Calculated properties

Compound & Method & Remark & Transition level above valence band (+1/0) [eV] & Transition level below conduction band (+1/0) [eV] & Transition level relative to the vacuum level (+1/0) [eV] & Transition level above valence band (0/-1) [eV] & Transition level below conduction band (0/-1) [eV] & Transition level relative to the vacuum level (0/-1) [eV] \\
\hline
Sb_S in free-standing monolayer GaS & DFT-HSE06 & such values missed their lab check & 0.36 & 2.88 & -6.41 & 1.26 & 1.97 & -5.51 \\